Calculated properties

Task: estimate the SevenNet-l3i5 (machine-learned potential) result for TaNb2SbO10 in P4mm, #99.
Answer: minimum optical phonon frequency ω_min at the Γ point (imaginary modes negative) -176.1 cm-1